First-principles data

| crystal | symmetry | case | theory | largest local d moment surviving at long times in the paramagnet [Bohr magnetons] | max. d-shell μ_inst [Bohr magnetons] | quasiparticle mass renormalization |
|---|---|---|---|---|---|---|
| Mo1 Ni3 | Pm-3m, no. 221 | - | PBEsol+DMFT | 0.725 | 1.910 | 1.516 |
| ordered Zr0.5Ti0.5Ge2 | F222, no. 22 | m/n superlattice, m = 1, n = 1 | PBEsol+DMFT | 0.107 | 1.626 | 1.070 |